Calculated properties

We ran r2SCAN+rVV10 on BiIn4Te3 (space group No. 221) and found that its E_f is -0.31 eV atom⁻¹.

We ran DFT-r2SCAN on a (11-20)-oriented surface of Ga3O3(AsO4) (space group No. 160) and found that its γ_surf is 1.71 J/m^2.